Task: estimate the r2SCAN on HSE06 geometries result for Y on Al's site next to interstitial O in α-Al2O3 (R-3c) (charge +1, spin 1/2, about C1 symmetry, nucleus: Al with 6 O at 1.77 to 1.96 Å, 1.79 Å from the atom with the most spin) (remark: the isotropic part lacks core polarization).
Answer: a_iso(²⁷Al) -15.8 MHz and ²⁷Al dipolar hyperfine coupling b (A∥ = a_iso + 2b) 1.17 MHz

Q: What does PBEsol on HSE06 geometries give for C on N's site next to Ti on Al's site in wurtzite AlN (P63mc) (charge -1, spin 1/2, about Cs symmetry, nucleus: Al with 4 N at 1.87 to 1.90 Å, 3.03 Å from the atom with the most spin, mean of 2 alike) (remark: the isotropic part lacks core polarization)?
A: The a_iso(²⁷Al) is 21.1 MHz and the ²⁷Al dipolar hyperfine coupling b (A∥ = a_iso + 2b) is 0.64 MHz.